Calculated properties

reaction (CH3)2NNH2* → N(CH3)2* + NH2* on Ru(0001) precovered with 1.9 (MeCp) per nm², 1.59 nm² surface supercell by RPBE//rev-vdW-DF2 (remark: the clean surface's cell may differ in width) -> change in transition-state energy from the clean surface, with both energies relative to the gas 0.68 eV